amorphous In-Ga-Zn oxide (In:Ga:Zn = 2:1:1), O atom (of a hydroxyl; neighbours In at 2.08 Å (which has 6 O), In at 2.29 Å (6 O), In at 2.51 Å (7 O); H at 0.982 Å; 0.98 Å from the defect) at interstitial H (charge +1; as a hydroxyl; nearest metals Zn at 2.5 Å, In at 2.5 Å, Ga at 2.7 Å, In at 2.7 Å and In at 2.9 Å) by HSE06 on r²SCAN geometries (remark: such values missed their lab check; a learned potential made the glass; includes a lasting rearrangement of the glass; the sign means little, as η is near 1) -> ¹⁷O quadrupolar coupling constant C_Q 5.40 MHz, quadrupole asymmetry parameter η 0.80
beta-Ga2O3 [C2/m], Ni-for-Ga substitution (NiGa), octahedral Ga site, charge +1 by r2SCAN -> off-center displacement of Ni 0.09 angstrom
Al3Nb [I4/mmm], decohesion between adjacent (101) planes, D022 structure, cut between atomic planes 0.87 Å apart, with Al outermost on both sides by r²SCAN+rVV10 on r²SCAN geometries (remark: not checked against measurements; r2SCAN probably overstates the clean faces' magnetism) -> relaxed work of separation W_sep in the 1×1 surface cell (both surfaces combined) 4.98 J/m^2, unrelaxed work of separation (both surfaces combined) 5.08 J/m^2, critical stress σ_c for rigid cleavage, estimated at the r²SCAN peak-stress opening 29.3 GPa
Ge–Si oxidation by H2O2(aq) in SiGe modeled as the GeH(OH)2-SiH3 cluster, 3 further explicit waters, etchant at 1 mol/L, multistep oxidation by ωB97M-V/SMD//B3LYP-D4 (remark: this method missed its lab check; the change with temperature is unreliable; ωB97M-V's barriers for Ge and SiGe are far above those from measured etch rates) -> log10 k (Eyring, per bond, k in s⁻¹, 80 °C, 1 M etchant) -0.7
bare monoclinic ZrO2(-111), F atom (in C5HF6O2; bonded to C; one of 6 alike) of reacted hexafluoroacetylacetone (enol) (split into C5HF6O2 (on Zr) and H (on O)), coverage 0.75 per nm² by HSE06 ΔSCF on r²SCAN+rVV10 geometries (remark: not checked against measurements; other products may be lower) -> core-level F 1s binding-energy shift relative to F bonded to C in gaseous Hhfac, a mean over 6 such atoms -1.21 eV
clean Rh(111), ordered monolayer of the phosphonic acid C6H2F5O3P (R-PO(OH)2 → RPO3H* + ½ H2, R = pentafluorophenyl), 2.68 molecules per nm², 1 per cell by BEEF-vdW on rev-vdW-DF2 geometries (remark: not checked against measurements) -> energy change per molecule on reaction of the gas with the uncoated surface (negative if energy is released) -1.17 eV, bare-substrate work function 5.35 eV
CH3O* → CH3* + O* on Co/Si-terminated CoSi2(110) by harmonic transition-state theory on rev-vdW-DF2 (remark: this method missed its lab check on barriers) -> base-10 logarithm of the forward reaction rate constant in s⁻¹ at 200 °C 1.4, base-10 logarithm of the forward reaction rate constant in s⁻¹ at 300 °C 3.6, base-10 logarithm of the forward reaction rate constant in s⁻¹ at 400 °C 5.3, common logarithm of the rate constant of the back reaction in s⁻¹ per site, at 300 °C and unit coverages -4.7
monoclinic (P21/c) ZrO2 with Ga on 6.25% of the cation sites and compensating vacancies on 1.56% of the O sites, clamped to the polar phase's (001) plane at -3% biaxial strain, in its own lowest orientation, one quasi-random Zr30Ga2O63 cell by LDA (remark: not checked against measurements) -> energy referenced to the polar Pca21 film -23.1 meV per formula unit
2×2 Ga adatom structure of clean GaN(000-1), neutral As atom on N's site, 1.05 nm² cell by RPBE//r²SCAN+rVV10 (remark: r2SCAN+rVV10 missed its lab check) -> segregation energy from the fifth atomic layer to an adatom-bearing site in the top atomic layer (negative if favorable) -2.51 eV, segregation energy to a threefold site of the outermost atomic layer from the fifth (negative values favor segregation) -2.29 eV, third-atomic-layer segregation energy referenced to the fifth atomic layer (negative if exothermic) -1.64 eV
wurtzite GaN, interstitial Ag (Ag_i), charge +2, spin 1/2, about Cs symmetry, nucleus: Ag with 5 N at 2.07 to 2.45 Å and 5 Ga at 2.35 to 2.57 Å, part of the defect, 2.07 Å from the atom with the most spin by DD-PBE0 on HSE06 geometries -> spin-up minus spin-down electron count in the atom's Voronoi cell 0.118 electrons
a-InGaZnO4, reaction In-O + HCl → In-Cl + H-O of one molecule with one In-O bond, at one 2.2 Å bond picked as typical, with the attacked In bonded to 5 O, and the leaving O to 2 Zn and 2 In at angles of 103°, 104° and 105° to the bond by r²SCAN+rVV10 (remark: this method missed its lab check on reaction energies; a learned potential made the glass; other bonds change too; the search is unsure in glasses with a metal; the molecule falls apart with no barrier) -> product-state energy with the free molecule plus empty glass as the zero of energy (negative = more stable) 0.74 eV
hexagonal La2O3 [P-3m1], Si on La's site next to interstitial H, charge +1, spin 1/2, about C1 symmetry, nucleus: La with 7 O at 2.34 to 2.75 Å, 6.74 Å from the atom with the most spin by HSE06 (remark: hardly checked against measurements for such a metal; this charge is never the stable one; probably depends on the cell's size; the orbital term is left out, and may be large; the isotropic part lacks core polarization) -> smallest-magnitude principal value of the HFC tensor A(¹³⁹La) 23.8 MHz, lanthanum-139 principal hyperfine constant A_2 (second largest in magnitude) 24.7 MHz, largest-magnitude principal value of the ¹³⁹La hyperfine tensor 25.1 MHz